{"formula": "ordered GeSe₀.₂₅S₀.₇₅", "sg": "P1̄", "case": "Siᵢ, chemically ordered alloy", "xc": "DD-RSH-CAM", "distance between Si and its nearest neighbor S in the +4 charge state [Å]": 2.14, "distance between Si and its nearest neighbor S in the +2 charge state [Å]": 2.13, "distance between Si and its nearest neighbor S in the 0 charge state [Å]": 2.14, "distance between Si and its nearest neighbor S in the -2 charge state [Å]": 2.11}